Simulation summary

## a-HfO₂ (6.7 OH/nm²), Hf atom (in C11H24HfN3; bonded to 3 N and 5 C, and to 2 O of the surface) of reacted HfCp(NMe2)3 (split into C9H17HfN2 (on O) and C2H7N (with H from the slab, with no bond to the surface)), coverage 0.84 per nm²
HSE06 ΔSCF on r2SCAN+rVV10 geometries results
remark: its lab check passed, but had no case like this; one small patch, and a learned potential made the glass; other products may be lower; less sure for a transition metal in a compound
Hf 4f7/2 binding energy shift relative to the substrate peak: -0.57 eV